Calculated properties

Crystal & Method & Remark & Result \\
\hline
vapor-phase conversion of MoH$_{2}$(O)Cl$_{2}$ and SiH$_{4}$ into MoH$_{3}$(O)Cl and SiH$_{3}$Cl by exchange of ligands & PBE0-D3(BJ) on a saddle from the learned potential OrbMol-v2 & not checked against measurements; DFT didn't confirm this saddle & electronic energy change from the separated reactants to the transition structure on the singlet potential energy surface 64.7 kJ mol⁻¹ \\
oxidative addition Ni(CO)$_{3}$(g) + HBr(g) → NiHBr(CO)$_{3}$(g) & ωB97M-V on a saddle from the learned potential OrbMol-v2 & not checked against measurements; DFT didn't confirm this saddle & E$_{el}$(TS) − E$_{el}$(separated reactants) for singlet step 2 of 2 26.8 kJ mol⁻¹ \\
gas-phase ligand exchange between Mo(CH2CHCH2)4 and AlCl3 to form Mo(CH2CHCH2)3Cl and Al(CH2CHCH2)Cl2 & r2SCAN-D4 on a saddle from the learned potential OrbMol-v2 & not checked against measurements; DFT didn't confirm this saddle & E$_{el}$(TS) − E$_{el}$(separated reactants) for singlet step 1 of 2 -25.2 kJ mol⁻¹ \\
gas-phase formation of W(CH$_{3}$O)$_{3}$Cl$_{2}$ and HCl from W(CH$_{3}$O)$_{2}$Cl$_{3}$ and CH$_{3}$OH by protonolysis & r2SCAN-D4 on a saddle from the learned potential OrbMol-v2 & not checked against measurements; DFT didn't confirm this saddle; strong spin-orbit coupling is left out & electronic energy of the doublet transition state relative to the separated reactants -19.3 kJ mol⁻¹ \\